Computed values

compound; space group; case; method; remark; average volume per atom [Å^3/atom]
Gd3ScO; Pm-3m; +1.2% biaxial strain in the (001) plane; DFT (PBEsol); not the ground state; 22.8
orthorhombic MgZn2SeTe2; No. 44; -; DFT (r2SCAN); -; 28.0